DFT results

Cl3 La2 [C2/m, #12] by r2SCAN+rVV10 shifted to the HSE06 gap => refractive index n (λ → ∞) 2.89, high-frequency dielectric constant ε$_{∞}$ 8.38, n at 589 nm 2.31, Δn(λ → ∞) 0.199, birefringence at 589 nm 0.482, threshold energy for direct absorption of 1 per micrometer 0.93 eV
In1 Rh2 Sn1 Sr1 [P4/nmm, #129] by DFT-r2SCAN => number of 5s electrons per tin atom in filled states 1.4, occupied Sn 5s band centre relative to E$_{F}$ -7.98 eV, number of 5p electrons per tin atom in filled states 2.8, occupied Sn 5p band centre relative to E$_{F}$ -3.08 eV
M'-type TmTaO$_{4}$ by r2SCAN shifted to the HSE06 gap (remark: 4f levels left out) => threshold energy for direct absorption of 1 per micrometer 6.13 eV, computed blueshift of the absorption onset from the bandgap 0.41 eV, threshold energy for direct absorption of 10 per micrometer 6.35 eV, optical absorption coefficient for vertical transitions at a wavelength of 589 nm 0.00 per μm, theoretical maximum power conversion efficiency of a 0.5 μm thick solar cell from direct absorption 0.0 %
Mo6 S8 Sb1 [R-3, #148] by DFT-r2SCAN => small-sphere absorption in water over the 400–700 nm range 8.1 μm²/μm³, small-sphere absorption in water over the 700–1350 nm range 5.4 μm²/μm³
Ag2 Hf1 K2 S4 [C222, #21] by r2SCAN+rVV10 => K-site V$_{zz}$ 0.76 ×10²¹ V/m², asymmetry parameter of the electric field gradient at K 0.75, absolute value of the nuclear quadrupole coupling constant of potassium 1.11 MHz, max. NQR freq. (K) 0.605 MHz, Hf-site V$_{zz}$ -2.33 ×10²¹ V/m², asymmetry parameter of the electric field gradient at Hf 0.39
As1 Ge1 Zr4 [P4/mcc, #124] by DFT-r2SCAN => formation enthalpy -0.91 eV/atom
HfPt9Zn2 [P4/mmm] by DFT-r2SCAN => real dielectric function ε$_{1}$(633 nm) 12, absorptive part ε$_{2}$ of the complex permittivity for 633 nm light 27
RbMn5Se8 [C2/m] by DFT-r2SCAN => formation enthalpy -0.87 eV/atom
Y2SnF8 [C2/m] by DFT-r2SCAN => slope of E$_{g}$ versus pressure 7.7 meV/GPa, computed band-gap deformation potential dE_g/d ln V -0.71 eV, computed dE_g^dir/d ln V -0.21 eV, K 91.4 GPa
As1 Cs2 S5 [P-1, #2] by r2SCAN+rVV10 => avg. Bader vol. (Cs) 38.3 Å3, avg. Bader vol. (As) 14.9 Å3, avg. Bader vol. (S) 32.0 Å3
Cr1 Ir2 Rh5 [I4/mmm, #139] by DFT-r2SCAN => volume per atom 13.8 Å³ per atom
Ga2 Ni1 Pt3 Sc2 [P3m1, #156] by DFT-r2SCAN => computed E$_{g}$ 0.00 eV
CsNiInCl6 [P312] by DFT-HSE06 => size of the largest magnetic moment inside any nickel atomic sphere 1.70 μB
S1 Sn1 [P3m1, #156] by r2SCAN+rVV10 => avg. Bader vol. (Sn) 26.7 Å3, avg. Bader vol. (S) 28.6 Å3
La1 Nb1 O6 Sr2 [C2/m, #12] by DFT-HSE06 => computed smallest direct band-gap energy E$_{g}$,dir 4.90 eV, computed band gap including spin-orbit coupling 4.65 eV
Er1 Li1 O2 [I4$_{1}$/amd, #141] by DFT-HSE06 (remark: 4f levels left out) => computed smallest direct band-gap energy E$_{g}$,dir 5.99 eV